Calculated properties

the LaBi2Sb2 (001) surface (Cmcm) (9.5 Å slab) was studied in r2SCAN meta-GGA, where its work function equals 3.9 eV. the Zr3PtN (110) surface (Cmcm) (9.6 Å slab) was studied in r2SCAN meta-GGA, where its work function equals 3.2 eV. Within HSE06 hybrid DFT, the (100) surface of MnAl3 (P42/mnm) (15.5 Å film) (remark: doubtful) is found to have a work function of 3.7 eV. the Ag9Cu (101) surface (P4/m) (10.1 Å slab) was studied in r2SCAN meta-GGA, where its work function equals 4.0 eV.